{"compound": "Ba₂SrPoO₆", "space_group": "R-3, No. 148", "method": "r²SCAN", "O quadrupolar coupling magnitude [MHz]": 6.47, "position of the highest-frequency peak in the oxygen NQR spectrum [MHz]": 1.94}